Computed values

Task: estimate the r2SCAN+rVV10 result for the reaction Si2H6(g) → Si2H5* + H* (dissociative adsorption) at two neighbouring rebonded atoms at a step's foot (bare Ge and bare Ge) on otherwise H-passivated Si(001)-2×1 surface with rebonded SB steps (4.73 nm² cell) (remark: not checked against measurements).
Answer: adsorption energy before reaction, E(adsorbed) − E(separated) -0.44 eV and reaction energy from separated reactants to product -2.09 eV

Task: estimate the r2SCAN+rVV10 result for the reaction Si-H* + ZrCp(NMe2)3 → Si-Zr(C5H5)(NMe2)2* + HNMe2 (ligand exchange on a hydrogen-ended surface) on Si(100)-(2×1), with one H on each dimer atom (1.18 nm² cell) (remark: not checked against measurements).
Answer: adsorption energy before reaction, E(adsorbed) − E(separated) -0.67 eV, ΔE_rxn from the separated reactants to the separated products -0.24 eV, energy of the adsorbed products relative to the separated reactants, before desorption -0.63 eV and energy needed to release the adsorbed product into the gas phase 0.40 eV

Task: estimate the ωB97M-V//r2SCAN+rVV10 result for the reaction SiH2(g) + H* → SiH3* (insertion in a surface bond) at a surface Si atom on H-covered (11-20) face of 4H-SiC (1.07 nm² cell) (remark: not checked against measurements; a structure isn't fully relaxed).
Answer: adsorption energy before reaction, E(adsorbed) − E(separated) -0.86 eV and reaction energy from separated reactants to product -2.36 eV

Task: estimate the r2SCAN+rVV10 result for the ligand transfer F* + AlCl3 → Cl* + AlFCl2, which hands Cl to a top Si atom (originally bonded to 3 O and 1 F) on α-cristobalite SiO2(101) with 4.9 F per nm² (1.63 nm² cell) (remark: not checked against measurements).
Answer: E_ads of the reactant prior to reaction (more negative = stronger binding) -0.71 eV, ΔE_rxn (separated reactants → separated products) 0.30 eV, ΔE from separated reactants to adsorbed products, prior to desorption -0.53 eV and energy of the desorbed gaseous product relative to its adsorbed state 0.83 eV

Q: What does ωB97M-V//r2SCAN+rVV10 give for the reaction O-MoF5* + H2O → O-MoF4(OH)* + HF (co-reactant's ligand exchange; following O-H* + MoF6 → O-MoF5* + HF; the grafted Mo is bonded to two O of the surface) on hydroxylated monoclinic HfO2(-111) with 2.3×10¹⁴ cm⁻² terminal and 2.3×10¹⁴ cm⁻² bridging OH groups (1.31 nm² cell) (remark: not checked against measurements; the reference surface relaxed to a lower form)?
A: The adsorption energy before reaction, E(adsorbed) − E(separated) is -1.36 eV, the ΔE_rxn from the separated reactants to the separated products is 0.26 eV, the overall reaction energy at the best site found, separated reactants to separated products is 0.10 eV, the energy of the adsorbed products relative to the separated reactants, before desorption is -0.35 eV and the energy needed to release the adsorbed product into the gas phase is 0.61 eV.

Task: estimate the RPBE//r2SCAN+rVV10 result for the etch step (*N)2(*NH)SiH + H2O(g) → (*N)2(*NH)Si(OH) + H2(g) (H2O replacing H) on β-Si3N4(0001) with surface group densities of 6.0 nm⁻² for NH2 and 6.0 nm⁻² for NH (1.50 nm² cell) (remark: not checked against measurements).
Answer: E_ads = E(surface + reactant) − E(surface) − E(reactant) -0.14 eV, ΔE (separated reactants → separated products) -0.94 eV, reaction energy before product desorption (relative to isolated reactants) -0.92 eV and energy required to desorb the volatile reaction product -0.02 eV

Task: estimate the r2SCAN+rVV10 result for the etch step (*Ge)2(*GeH)GeF + H2O(g) → (*Ge)(*GeH)GeF(OH) + *GeH (H2O breaking the Ge-Ge back bond) on Ge(100)-(2×1), with one H on each dimer atom (1.28 nm² cell) (remark: not checked against measurements).
Answer: E_ads = E(surface + reactant) − E(surface) − E(reactant) -0.46 eV and product energy relative to the separated reactants 0.29 eV